Calculated properties

| formula | case | theory | remark | result |
|---|---|---|---|---|
| regular Si–O bond near the a-HfO₂/a-SiO₂ interface (model 2) | 0.7 Å into the amorphous SiO2 from interface 1, total charge 0, reaction: Si-O + H2 → Si-H + H-O | r²SCAN + harmonic transition-state theory | one path at one site in one model; an end point may not be fully relaxed; may include a change elsewhere in the stack; only H's modes are counted; no tunnelling; not checked against measurements | kH/kD for the forward reaction at 125 °C 1.0; kH/kD for the forward reaction at 400 °C 1.3; H/D KIE for the reverse step at 125 °C 2.8; H/D KIE for the reverse step at 400 °C 2.0 |
| regular silicon–nitrogen bond near the interface of Si₃N₄ on the polar faces of Al₀.₂₅Ga₀.₇₅N | 1.1 Å into the amorphous Si3N4 from interface 2, the N face, (000-1), of Al0.25Ga0.75N against Si3N4, total charge 0, reaction: Si-N + HF → Si-F + H-N | r²SCAN + harmonic transition-state theory | one path at one site in one model; the bonds that change differ from those named; may include a change elsewhere in the stack; only H's modes are counted, with one too many at the saddle; no tunnelling; not checked against measurements | kH/kD for the forward reaction at 125 °C 1.2; kH/kD for the forward reaction at 400 °C 1.1; H/D KIE for the reverse step at 125 °C 1.7; H/D KIE for the reverse step at 400 °C 1.3 |
| SiO2 on Si0.5Ge0.5(001) strained to Si | Si dangling bond (backed by two Si and one Ge, a centre of the Pb family) near the interface, 0.9 Å into the Si0.5Ge0.5 from interface 1, total charge 0, reaction: Si-H → bare Si + H in a nearby bond | r²SCAN + harmonic transition-state theory | one path at one site in one model; more than one step, with one saddle converged; only H's modes are counted; no tunnelling; the same calculation in HSE06 missed its lab check | kH/kD for the forward reaction at 125 °C 1.9; kH/kD for the forward reaction at 400 °C 1.6 |
| Si dangling bond bonded to three C atoms near the interface between nitrided SiO₂ and the polar faces of 4H-SiC | 0.7 Å into the 4H-SiC from interface 1, the Si face, (0001), of 4H-SiC against nitrided SiO2, total charge 0, reaction: Si• + HCl → Si-Cl + H | r²SCAN + harmonic transition-state theory | one path at one site in one model; only H's modes are counted, with one too many at the saddle; no tunnelling; not checked against measurements | kH/kD for the forward reaction at 125 °C 1.8; kH/kD for the forward reaction at 400 °C 1.3; H/D KIE for the reverse step at 125 °C 0.7; H/D KIE for the reverse step at 400 °C 0.9 |
| •N≡Al2Ga center near the SiO₂ interface with polar Al₀.₂₅Ga₀.₇₅N surfaces | 0.8 Å into the Al0.25Ga0.75N from interface 2, the N face, (000-1), of Al0.25Ga0.75N against SiO2, total charge 0, reaction: N-H → bare N + H on a nearby anion | r²SCAN + harmonic transition-state theory | one path at one site in one model; only H's modes are counted, with one too many at the saddle; no tunnelling; not checked against measurements | kH/kD for the forward reaction at 125 °C 1.6; kH/kD for the forward reaction at 400 °C 1.3 |
| Si2N• dangling-bond center near the nitrided SiO₂/Si(110) interface | 0.3 Å into the amorphous SiO2 from interface 2, total charge 0, reaction: N-H + H′2 → N-H′ + HH′ | r²SCAN + harmonic transition-state theory | one path at one site in one model; only H's modes are counted; no tunnelling; the same calculation in HSE06 missed its lab check | kH/kD for the forward reaction at 125 °C 3.0; kH/kD for the forward reaction at 400 °C 2.3; H/D KIE for the reverse step at 125 °C 3.0; H/D KIE for the reverse step at 400 °C 2.3 |
| a-Al₂O₃/a-SiO₂ interface with a nearby oxygen vacancy | 2.6 Å into the amorphous Al2O3 from interface 1, total charge +2, reaction: H in the O vacancy + H on a nearby anion → the vacancy + H2 | r²SCAN + harmonic transition-state theory | one path at one site in one model; the H2 is bound to the site; only H's modes are counted, with one too many at the saddle; no tunnelling; not checked against measurements | kH/kD for the forward reaction at 125 °C 1.5; kH/kD for the forward reaction at 400 °C 1.2 |
| threefold-coordinated N with a dangling bond (bonded to three Ga) near the Al₂O₃/GaN(0001) interface | 1.0 Å into the GaN from interface 2, the N face, (000-1), of GaN against Al2O3, total charge 0, reaction: N-H → bare N + H on a nearby anion | r²SCAN + harmonic transition-state theory | one path at one site in one model; only H's modes are counted; no tunnelling; not checked against measurements | kH/kD for the forward reaction at 125 °C 4.0; kH/kD for the forward reaction at 400 °C 2.4 |
| SiO₂/Si₀.₇₅Ge₀.₂₅(001) strained to Si | Si dangling bond (backed by two Si and one Ge, a centre of the Pb family) near the interface, 0.9 Å into the Si0.75Ge0.25 from interface 1, total charge 0, reaction: Si-H + H2S → Si-SH + H2 | r²SCAN + harmonic transition-state theory | one path at one site in one model; the reactants have a lower arrangement; only H's modes are counted; no tunnelling; not checked against measurements | kH/kD for the forward reaction at 125 °C 3.0; kH/kD for the forward reaction at 400 °C 2.1 |